formula & method & shortest bond from adsorbate Pt to surface Si [Å] & shortest bond from adsorbate Pt to surface Pt [Å] & shortest bond from adsorbate I to surface Si [Å] & longest Pt-I bond length within the adsorbate [Å] \\
\hline
adsorbed PtI$_{2}$ on the Si-terminated (011) facet of PtSi (axes chosen so that b < a < c) & rev-vdW-DF2 & 2.29 & 2.77 & 2.58 & 2.80 \\